Simulation summary

1. La2ScFeO6 (space group P4/mmm): DFT-PBE density of states within about 0.2 eV of the Fermi level 0.397 states/eV per atom, spin polarisation near the Fermi level -78.81 %, largest spin moment on one atom 2.033 μB
2. NaCl-type potassium bromide, pressure: 2 GPa: B3LYP computed band gap 6.2 eV [observed: KBr (Fm-3m) at ambient pressure: band gap = 7.5 eV]